{"formula": "MgFeSi2O6", "sg": "C2/c", "xc": "r2SCAN+U", "E_f [eV/atom]": -2.80, "lab value": "MgFeSi2O6 (hypersthene, Pbca): formation enthalpy -658.6 kcal/mol"}
{"formula": "K3MnO3", "sg": "P21/c", "xc": "HSE06", "theoretical band gap [eV]": 3.13}
{"formula": "orthorhombic Sc₂Si₃", "sg": "Fdd2", "xc": "linear response in r2SCAN", "electron-phonon coupling parameter λel-ph": 0.36}
{"formula": "antifluorite Mg₂Si", "case": "temperature: 300", "xc": "Boltzmann equation in PET-MAD, on a structure that the potential relaxed and DFT didn't", "Tr(κL)/3 at room temperature (BTE, ML interatomic potential) [W/(m·K)]": 11.71, "κph at room temperature along the most thermally conductive direction, from the BTE using a machine learning potential (MLP) [W/(m·K)]": 11.71, "min. principal κL (300 K, BTE, MLIP) [W/(m·K)]": 11.71, "lattice thermal conductivity anisotropy ratio κ_max/κ_min at room temperature (BTE, machine-learned potential)": 1.00, "Tr(κL)/3 of the isotope-pure crystal at room temperature from the phonon Boltzmann equation with an ML interatomic potential [W/(m·K)]": 12.63, "average phonon linewidth as a percentage of frequency at room temperature from a BTE calculation with a machine learning potential (MLP) [%]": 1.80, "lab value": "thermal conductivity 7.9 W/(m K) (298 K, lattice part)"}